Calculated properties

According to B3LYP, ScYGaN3 (#156) has a calculated band gap of 2.32 eV.
At the r²SCAN level, AgRhO2 (#166) (on the lattice of NaRhO2) shows a calculated band gap of 0.72 eV.
In experiments on unstrained CdSe (zincblende, F-43m), the hole mobility is 10 cm²/(V s) (intrinsic). In experiments on unstrained CdSe (β, F-43m), the electron mobility is 500 cm²/(V s) (single crystal, 300 K, largest measured, nearly pure). According to PBEsol on HSE06 bands+SOC, zinc-blende cadmium(II) selenide (#216) (-1.6% uniaxial strain along [001]) has an electron mobility at 300 K (mean over directions) of 756.2 cm²/(V s), an electron mobility at 300 K (along the stress) of 755.0 cm²/(V s), an electron mobility at 300 K (across the stress, on average) of 756.8 cm²/(V s), a hole mobility at 300 K (mean over directions) of 55.20 cm²/(V s), a hole mobility at 300 K (along the stress) of 65.82 cm²/(V s) and a hole mobility at 300 K (across the stress, on average) of 49.90 cm²/(V s).
At the PET-OMAD-S (machine-learned potential) level, AlNbC2 (#187) shows a volume of 10.7 Å³/atom.